DFT-r2SCAN predicts that Ge2STe in P4/mmm, #123 has a lowest optical phonon at the zone centre (negative if imaginary) of -176.7 cm⁻¹.